* SiO2 (I4_1/amd): non-SCC DFTB (tight binding) relative total energy (P43212 phase taken as zero) 309.5 meV atom⁻¹
* diamond-cubic Ge (Fd-3m): PET-OMat-S (machine-learned potential) relative total energy (P43212 phase taken as zero) -132.1 meV atom⁻¹